First-principles data

(110)-oriented tungsten with 1.2 × 10¹⁴ oxygen atoms/cm² added to its bare surface, recoil ejection of O from the surface, outward normal impulse on an outermost oxygen atom bound to the surface via 3 tungsten neighbors, 0.85 nm² simulation cell at 0 K by r²SCAN (remark: this method missed its lab check on differences between elements' cohesive energies) -> unrelaxed removal energy of neutral O (all atoms fixed) 7.34 eV
aqueous cleavage of the Si-Si bond of Si(OH)-Si across the dimer of a nine-atom cage cut from Si(100) and capped with H (a cluster model of silicon) by F⁻, associative pathway, 3 additional explicit waters, etchant concentration 1 mol/L by r2SCAN-D4/SMD//B3LYP-D4 (remark: this method missed its lab check) -> free energy of the pre-reaction complex with respect to the isolated reactants at 25 °C 12.7 kJ mol⁻¹, activation free energy from the separated reactants to the first transition state (Si–F bond formation) at 25 °C 69.5 kJ mol⁻¹, G(first intermediate, adduct) − G(separated reactants) at 25 °C 25.7 kJ mol⁻¹, Gibbs energy change from the separated reactants to transition state 2 (Si–Si bond scission) at 25 °C 37.2 kJ mol⁻¹, ΔG(IM2) relative to isolated reactants (bond cleaved, new group on central atom, T = 25 °C) 20.6 kJ mol⁻¹, Gibbs free energy of TS3 (H transfer) relative to the separated reactants at 25 °C 20.5 kJ mol⁻¹
SiC (space group F-43m), In solute atom at an Si lattice site, coherent TB on (111),, rotation twin, q = -1 by HSE06 on r2SCAN geometries (remark: not checked against measurements) -> dopant segregation energy at the site closest to the fault plane, taken from the side of the polar fault with the lower dopant energy, negative values meaning segregation is favored -0.029 eV
free-standing (210) slab of antipolar orthorhombic (Pbca) ZrO2 with 3 cation layers, bare slab, Miller indices for a 10.1 × 5.3 × 5.1 Å cell by r2SCAN+rVV10 (remark: not checked against measurements; it may have no barrier to the lower form; only metastable) -> distance between cation planes 1 and 2, counting from the side with the higher vacuum potential 2.198 Å, distance between cation planes 2 and 3, counting from the side with the higher vacuum potential 1.316 Å
amorphous In-Ga oxide (In:Ga = 1:5), O atom (bonded to 1 In and 2 Ga; 3.73 Å from the defect) at interstitial H (charge -1; as H on metal; nearest metals Ga at 1.5 Å, Ga at 2.8 Å, Ga at 3.1 Å, Ga at 3.3 Å and In at 3.4 Å) by r²SCAN (remark: such values missed their lab check; a learned potential made the glass; usually not the lowest form at this charge) -> nuclear quadrupole coupling constant C_Q of ¹⁷O 6.33 MHz, η_Q 0.19
reaction Ir(acac)3* → Ir(CH3C(O)CC(CH3)O)(acac)2* + H* on Ir(111) precovered with 1.9 acac per nm², 1.61 nm² cell, acac: acetylacetonate by rev-vdW-DF2 (remark: the barrier may be too high, as the path starts above the reactants' lowest state) -> transition-state C–H bond length for the bond being broken 1.51 Å, modulus of the imaginary harmonic frequency of the transition structure on a rigid slab 782 cm^-1, net Bader charge of the adsorbate at the transition state -0.48 e, ZPE(TS) − ZPE(reactant state) -0.19 eV
one added water molecule (whole or as two hydroxyls) in amorphous In-Ga-Zn oxide (In:Ga:Zn = 1:2:1), at a site beside a void where it rests at charge 0 as two hydroxyls, with O bonded to Ga at 2.06 Å, In at 2.19 Å, In at 2.39 Å, and O bonded to Ga at 1.90 Å, Zn at 2.20 Å, Zn at 2.32 Å, Fermi level at the conduction band minimum, against water vapour by DD-PBE0 (remark: a learned potential made the glass; not checked against measurements, and a related check on crystals missed; without dispersion; one site in one model; includes a lasting rearrangement of the glass) -> formation energy in charge state 0 -0.96 eV
YF3 (010), reaction YCl* + 2 F* → Y vacancy + YF2Cl(g) at a top Y atom (originally bonded to 8 F), in-plane supercell area: 1.66 nm2 by rev-vdW-DF2//r2SCAN+rVV10 (remark: not checked against measurements) -> energy to desorb the etch product 5.51 eV
BAs (space group F-43m), (111) intrinsic stacking fault, compressed by 3% perpendicular to the plane, with the work term for that constant stress included, periodic images 46 Å apart by HSE06 on r2SCAN geometries (remark: not checked against measurements) -> calculated energy gap E_g of the pristine crystal (no fault) 1.592 eV
anatase polymorph of TiO2 with substitution of 1 Ti by Dy and 1 O by F in every 8 formula units, space group Cm, lowest-energy configuration sampled, fully relaxed at zero pressure by PBEsol (remark: not checked against measurements; the anatase cell is probably only metastable) -> lowest Γ-point optical phonon frequency (24-atom cell, no LO-TO splitting) 36 cm^-1, highest long-wavelength optical phonon frequency (24-atom cell, no longitudinal-transverse splitting) 812 cm^-1
OH/NH-covered β-Si3N4(0001), with 6.0 OH nm⁻² and 6.0 NH nm⁻², reaction O-H* + Mo(NMe2)4 → O-Mo(NMe2)3* + HNMe2 (Mo(NMe2)4 = tetrakis(dimethylamido)molybdenum), 1.50 nm² periodic slab model by ωB97M-V//r2SCAN+rVV10 (remark: r2SCAN+rVV10 missed its lab check on barriers; from a constrained structure, not a true saddle; the slab has a lower form) -> activation energy E_a referenced to the adsorbed state 0.49 eV, E_TS relative to the separated reactants -0.38 eV
gas-phase dissociative electron attachment e⁻ + RuMeCl2 → RuMeCl⁻ + Cl by B2GP-PLYP-D3(BJ)//ωB97X-D3(BJ) (remark: not checked against measurements) -> thermodynamic threshold energy at 0 K 1.49 eV